{"formula": "monoclinic tungsten dioxide", "xc": "rev-vdW-DF2", "W spin moment [μ_B]": 0.00}
{"formula": "tungsten tetrachloride", "sg": "C2/m", "xc": "PBE0", "W spin moment [μ_B]": 0.00}